| formula | system | method | mean bond length from Ge to the ligand's alcohol O [Å] | dav(Ge–O_carboxyl) [angstrom] | mean Ge–O(hydroxido) bond length [angstrom] | mean bond length ⟨Ge–Ow⟩ [angstrom] | number of solute–outer water hydrogen bonds with the solute as donor | count of accepted hydrogen bonds from outer-sphere water |
|---|---|---|---|---|---|---|---|---|
| aqueous [Ge(C4H4O6)(OH)2(H2O)] | trigonal bipyramidal, singlet, ligand bound by 1 alcohol O and 1 carboxyl O, protonated at alcohol O and carboxyl O; ligand, in any protonation state: L-tartrate | B3LYP-D4/C-PCM with 12 explicit outer waters | 1.803 | 1.935 | 1.785 | 1.975 | 4 | 7 |